| compound | space group | system | method | calculated bandgap energy [eV] |
|---|---|---|---|---|
| S1 Se3 Sn1 Zr1 | #156 | +2% equibiaxial strain in (0001), other strain components zero | HSE06@PBE | 1.3 |
| Ga3 N1 Sb2 | #119 | - | DFT (PBEsol) | 0.0 |